Calculated properties

glassy InGaZnO4, O atom (of a hydroxyl; neighbours Zn at 1.93 Å (which has 4 O), In at 2.08 Å (6 O); H at 0.986 Å; 0.99 Å from the defect) at interstitial H (charge +1; as a hydroxyl; nearest metals Zn at 2.5 Å, In at 2.6 Å, Ga at 3.0 Å, In at 3.0 Å and In at 3.2 Å) by LAK on r2SCAN geometries (remark: such values missed their lab check; a learned potential made the glass; includes a lasting rearrangement of the glass) => C_Q (e²qQ/h) of ¹⁷O 6.51 MHz, η (EFG) 0.64